DFT results

[LC-ωPBE-D3(BJ)/SMD//B3LYP-D4] the aqueous cleavage of the Si-O bond of Si(OSiH3)F2-OSiH3 (a cluster model of SiO2) by H3PO4 with H3O⁺, 3 further explicit waters, etchant at 1 mol/L, its parts already together, associative path (remark: this method missed its lab check; the change with temperature is unreliable): common logarithm of the transition-state theory (TST) rate per bond per second with 1 molar pre-associated etchant at 80 °C = 2.1, common logarithm of the transition-state theory (TST) rate per bond per second with 1 molar pre-associated etchant at 160 °C = 2.2
[ωB97M-V/C-PCM//B3LYP-D4] wet-chemical oxidation of the Ge-Ge bond in a GeH(GeH3)(OH)-GeH3 cluster representing germanium by aqueous HO2⁻, concerted oxidation with 3 additional explicit waters, etchant concentration 1 mol L⁻¹ (remark: this method missed its lab check; the change with temperature is unreliable; ωB97M-V's barriers for Ge and SiGe are far above those from measured etch rates): log10 of the per-bond transition state theory rate in s⁻¹ at 80 °C in 1 M etchant = 1.4
[DLPNO-CCSD(T)/CBS//B3LYP-D4 plus ωB97M-V/SMD solvation] Ge-Si bond breaking by H2O in the water-solvated GeH3-SiH3 cluster model of SiGe, +3 explicit H2O, pure H2O, direct, no adduct (remark: this method missed its lab check; the change with temperature is unreliable; ωB97M-V's barriers for Ge and SiGe are far above those from measured etch rates): lg(k/s⁻¹) per bond from Eyring theory in pure H2O at 80 °C = -19.8, lg(k/s⁻¹) per bond from Eyring theory in pure H2O at 160 °C = -15.0
[r²SCAN-D4/SMD//B3LYP-D4] aqueous cleavage of the Si-P bond of SiH2(OH)-PH2 (a cluster model of phosphorus-doped silicon) by HF2⁻, 3 additional explicit H₂O, etchant at 1 mol L⁻¹, associative reaction path (remark: this method missed its lab check; the change with temperature is unreliable; rough, as its top isn't a saddle): log10 of the per-bond transition state theory rate in s⁻¹ at 80 °C in 1 M etchant = 5.1
[ωB97M-V/C-PCM//B3LYP-D4] Si–N bond-breaking reaction between HCl and Si(NHSiH3)2F-NHSiH3 (silicon nitride in the cluster approximation) under aqueous conditions, associative route in 1 M pre-associated etchant with 3 extra explicit solvent waters (remark: this method missed its lab check; the change with temperature is unreliable; ωB97M-V's Si-N barriers are far below those from measured etch rates): common logarithm of the transition-state theory (TST) rate per bond per second with 1 molar pre-associated etchant at 80 °C = 1.1
[ωB97M-V/C-PCM//B3LYP-D4] H3PO4-induced Zr–N bond rupture in the oxidized zirconium nitride surface model Zr(OH)3-NHZr(OH)3 under aqueous conditions, 3 added explicit waters, c(etchant) = 1 mol/L, via initial addition of the new group to the metal (remark: this method missed its lab check; the change with temperature is unreliable; rough, as its top isn't a saddle; the metal has fewer neighbors than in many solids, so may react far more easily than its film; the metal may hold too few waters; ωB97M-V's barriers on metals are below measured ones; forms with a further bridge, which can be much lower, were left out): log10 of the per-bond transition state theory rate in s⁻¹ at 80 °C in 1 M etchant = 0.8, log10 of the per-bond transition state theory rate in s⁻¹ at 160 °C in 1 M etchant = 3.0
[LC-ωPBE-D3(BJ)/SMD//B3LYP-D4] wet-etch step in which aqueous H2F3⁻ cleaves the Ge-H bond of the Ge cluster model GeH(GeH3)2-H, adduct-free direct pathway, 1 M etchant, 3 added explicit waters (remark: this method missed its lab check; the change with temperature is unreliable; ωB97M-V's barriers for Ge and SiGe are far above those from measured etch rates): log10 of the per-bond transition state theory rate in s⁻¹ at 80 °C in 1 M etchant = -9.5
[LC-ωPBE-D3(BJ)/SMD//B3LYP-D4] wet chemical oxidation of the Ge-Si bond in SiGe (cluster model GeH2(SiH3)-SiH3) by HO2⁻ in water, 6 more waters included explicitly, 1 mol dm⁻³ etchant, oxidation proceeds stepwise (remark: this method missed its lab check; the change with temperature is unreliable; ωB97M-V's barriers for Ge and SiGe are far above those from measured etch rates): log10 of the per-bond transition state theory rate in s⁻¹ at 80 °C in 1 M etchant = -0.4